DFT results

With HISS, we obtain for a Si dangling bond (backed by two Si and one O) near the interface of SiO2 on Si0.75Ge0.25(001) strained to Si (0.7 Å into the Si0.75Ge0.25 from interface 2, total charge 0, reaction: Si• + H2O → Si-OH + H) (remark: one path at one site in one model; the released atom ends up bonded, not free; an end point may not be fully relaxed; not checked against measurements) an energy of the final state with respect to the neutral dangling bond plus free H<sub>2</sub>O of -0.01 eV.